Simulation summary

## Si₃H₈* → SiH₃SiHSiH₃* + H* on the Si-terminated tetragonal WSi₂(112) surface with 9.6 CO/nm² preadsorbed, in-plane cell area 1.24 nm²
rev-vdW-DF2 results
remark: the layer has a lower arrangement that the search missed; the surface itself rearranges; counts from the reactant's rearranged layer; the top may be too high, as its layer is in a higher form than the reactant's; the search may have missed a lower arrangement of the layer; may include a further rebuilding of the surface; the layer is metastable
breaking Si-H bond distance at the TS: 1.76 angstrom
ν‡ (magnitude of the imaginary frequency, fixed slab): 548 cm⁻¹
total net Bader charge of the adsorbed species in the TS geometry: 0.15 e
ZPVE correction to the forward barrier height: -0.10 eV